Simulation summary

With r2SCAN+D4, we obtain for 2H-WS2 (P63/mmc) a conduction-band effective mass of 0.57 m_e.
Calculations on Na5AgSb2S6 (Pm) with r2SCAN yield a conduction-band effective mass of 0.64 m_e.